Task: estimate the SG4 result for Ta2Ga2O2BrCl7 [#1] (remark: doubtful: it includes the strain energy of another functional's geometry).
Answer: energy of mixing from TaGaOCl4 and TaGaOBr4 in the C2 structure -0.853 meV/atom